Task: estimate the LDA result for the (100) surface of K5H4F in Immm (3.9 Å film) (remark: doubtful: it includes the strain energy of another functional's geometry).
Answer: surface energy 0.3 J/m2

Q: What does HSE06 give for intermetallic LaScGa$_2$ (110) in No. 225 (12.5 Å slab) (remark: doubtful: it includes the strain energy of another functional's geometry)?
A: The surface energy is 1.0 J/m2.

Task: estimate the PET-OMAD-S (machine-learned potential) result for the (100) surface of HfTaAu in P4/nmm (8.6 Å film).
Answer: surface energy 2.2 J/m2

Q: What does r2SCAN+rVV10 give for intermetallic Ti$_2$Co$_2$In (101) in No. 127 (10.7 Å slab) (remark: doubtful: it includes the strain energy of another functional's geometry)?
A: The surface energy is 2.2 J/m2.

Q: What does MACE-MPA-0 (machine-learned potential) give for In$_4$AlPSb$_4$ (100) in No. 44 (6.7 Å slab)?
A: The surface energy is 0.4 J/m2.

Task: estimate the PET-OMat-S (machine-learned potential) result for Cu3Au-type Pt$_3$Sn (111) (4.6 Å slab).
Answer: surface energy 1.2 J/m2

Task: estimate the optB88-vdW result for a (100)-oriented surface of InGaAl2P4 in I-42m (13.9 Å thin film) (remark: doubtful: it includes the strain energy of another functional's geometry).
Answer: surface energy 1.2 J/m2

Task: estimate the rMS-RPBEl result for PtSbAs (001) in No. 198 (12.4 Å slab) (remark: doubtful: it includes the strain energy of another functional's geometry).
Answer: surface energy 0.9 J/m2

Task: estimate the MACE-MPA-0 (machine-learned potential) result for the (10-11) surface of Co2CuSn4 in R-3m (7.0 Å film).
Answer: surface energy 0.9 J/m2

Q: What does r2SCAN+rVV10 give for the (001) surface of zirconium aluminum oxide Zr$_3$Al$_2$O in No. 213 (7.3 Å slab)?
A: The surface energy is 2.1 J/m2.

Q: What does HSEsol+SOC give for intermetallic YPdNiIn (110) in No. 216 (9.3 Å slab) (remark: doubtful: it includes the strain energy of another functional's geometry)?
A: The surface energy is 1.2 J/m2.

Q: What does PET-OMat-S (machine-learned potential) give for intermetallic HfPd$_2$Ag (110) in No. 123 (4.8 Å slab)?
A: The surface energy is 1.2 J/m2.

Q: What does HSE06 give for intermetallic Sc$_2$Cu$_2$Zn$_3$ (100) in No. 12 (8.3 Å slab) (remark: doubtful: it includes the strain energy of another functional's geometry)?
A: The surface energy is 1.4 J/m2.

Task: estimate the PBEsol result for intermetallic CrIrGa$_2$ (110) in No. 225 (8.5 Å slab).
Answer: surface energy 1.4 J/m2

Q: What does WC give for the (101) surface of Ti6CBi2 in I4/mmm (19.4 Å film) (remark: doubtful: it includes the strain energy of another functional's geometry)?
A: The surface energy is 1.3 J/m2.

Q: What does PBEsol give for intermetallic Pd$_5$Ag$_4$Zn (110) in No. 123 (4.0 Å slab)?
A: The surface energy is 1.5 J/m2.

Q: What does PBEsol give for the (010) surface of sodium gold selenide NaAuSe$_2$ in No. 14 (16.7 Å slab)?
A: The surface energy is 0.7 J/m2.

Q: What does PBEsol give for the (010) surface of thallium copper titanium telluride TlCuTiTe$_3$ in No. 11 (3.9 Å slab)?
A: The surface energy is 0.3 J/m2.

Task: estimate the HISS result for Fr$_2$WOCl$_5$ (100) in No. 107 (3.6 Å slab) (remark: doubtful: it includes the strain energy of another functional's geometry).
Answer: surface energy 0.1 J/m2

Task: estimate the SevenNet-0 (machine-learned potential) result for the (100) surface of HfGeO$_4$ (hafnium germanate) in No. 125 (7.6 Å slab).
Answer: surface energy 0.9 J/m2

Task: estimate the PBEsol result for the (110) surface of strontium silver oxide SrAgO$_2$ in No. 12 (20.0 Å slab).
Answer: surface energy 1.3 J/m2

Q: What does WC give for intermetallic TiMo$_3$ (010) in No. 65 (11.2 Å slab) (remark: doubtful: it includes the strain energy of another functional's geometry)?
A: The surface energy is 2.8 J/m2.

Q: What does PBEsol give for Nb$_4$B$_2$SnAs (11$\bar{2}$0) in No. 187 (5.0 Å slab)?
A: The surface energy is 2.7 J/m2.

Q: What does r2SCAN+SOC give for the (100) surface of SrMgAg in P4/nmm (4.5 Å film) (remark: doubtful: it includes the strain energy of another functional's geometry)?
A: The surface energy is 0.6 J/m2.